Computed values

compound, space group, case, method, V/N [Å3/atom]
Pb2HfTiO6, Pmm2, +0.8% biaxial strain in the (001) plane, DFT (PBE), 14.0